Computed values

Q: What does r2SCAN+D3(BJ)-ATM give for C7H5NO5 (P-1) ((001) plane strained biaxially by -1.5%)?
A: The hole mass (harmonic mean over directions) is 2.582 m_e.

Q: What does rVV10 give for C6H8Cl6Cu2N4 (P-1) ((001) plane strained biaxially by -0.8%) (remark: not the ground state; doubtful: the gap is so narrow that the bands may be inverted)?
A: The hole mass (harmonic mean over directions) is 1.479 m_e.

Task: estimate the r2SCAN result for Sr2Ca2SiGe (Imma) ((001) plane strained biaxially by +1.5%).
Answer: hole mass (harmonic mean over directions) 0.489 m_e, energy relative to the unstrained cell 1.918 meV/atom and mean in-plane stress, positive in tension 0.689 GPa

Task: estimate the TASK result for Ba2CdZnO2S2 (P3m1) (remark: doubtful).
Answer: hole mass (harmonic mean over directions) 2.453 m_e